Simulation summary

Task: estimate the EAM (force field) result for the (010) facet of Ta-W-Mo compound TaW2Mo in Immm (4.5 Å thick).
Answer: specific surface energy 2.3 J/m^2

Task: estimate the HSE03 result for the (001) facet of Sr-Ag compound Sr4Ag in I4/m (4.0 Å thick) (remark: doubtful: it includes the strain energy of another functional's geometry).
Answer: specific surface energy 0.4 J/m^2

Task: estimate the HSE06 result for the (010) facet of Hf-Ti-In compound Hf3Ti2In in Cmmm (6.6 Å thick) (remark: doubtful: it includes the strain energy of another functional's geometry).
Answer: specific surface energy 2.2 J/m^2

Task: estimate the r2SCAN+rVV10 result for the (11-20) facet of W2MoN3 (tungsten molybdenum nitride) in P-6m2 (4.3 Å thick) (remark: doubtful: it includes the strain energy of another functional's geometry).
Answer: specific surface energy 2.5 J/m^2

Q: What does HSE06 give for the (010) surface of BaAg5Ga2 in Immm (11.3 Å film) (remark: doubtful: it includes the strain energy of another functional's geometry)?
A: The specific surface energy is 0.7 J/m^2.

Q: What does PBEsol give for the (11-20) facet of NaLiZnTe2 (sodium lithium zinc telluride) in P3m1 (13.3 Å thick)?
A: The specific surface energy is 0.3 J/m^2.

Task: estimate the HSE06 result for the (100) surface of Cd4HgSSe4 in Imm2 (6.4 Å film).
Answer: specific surface energy 0.3 J/m^2

Task: estimate the r2SCAN+SOC result for the (11-20) facet of La2RuSi (lanthanum ruthenium silicide) in R3m (8.4 Å thick) (remark: doubtful: it includes the strain energy of another functional's geometry).
Answer: specific surface energy 1.0 J/m^2

Task: estimate the r2SCAN result for the (010) surface of Pd2Ni3GeSi3 in Amm2 (16.1 Å film) (remark: doubtful: it includes the strain energy of another functional's geometry).
Answer: specific surface energy 1.6 J/m^2

Task: estimate the PBEsol result for the (110) surface of lautite (CuAsS) in Pnma (7.1 Å film).
Answer: specific surface energy 0.6 J/m^2

Q: What does SevenNet-0 (machine-learned potential) give for the (110) surface of Sc2ZrPd in P4/mmm (7.0 Å film)?
A: The specific surface energy is 1.0 J/m^2.

Task: estimate the PET-OMAD-S (machine-learned potential) result for the (010) facet of CaZnAs (calcium zinc arsenide) in C2/m (8.4 Å thick).
Answer: specific surface energy 0.7 J/m^2

Q: What does MS0 give for the CaRh2GeP (100) surface in I4mm (8.0 Å thick) (remark: doubtful: it includes the strain energy of another functional's geometry)?
A: The specific surface energy is 1.4 J/m^2.

Q: What does SevenNet-0 (machine-learned potential) give for the (11-20) surface of LiTbSe2 in R-3m (4.0 Å film)?
A: The specific surface energy is 0.6 J/m^2.

Task: estimate the MS-PBEl result for the (100) surface of BaPdSi3 in I4mm (8.7 Å film) (remark: doubtful: it includes the strain energy of another functional's geometry).
Answer: specific surface energy 0.7 J/m^2

Q: What does r2SCAN give for the (11-20) facet of Ni-Cu-Al compound NiCuAl3 in R3m (5.5 Å thick)?
A: The specific surface energy is 1.4 J/m^2.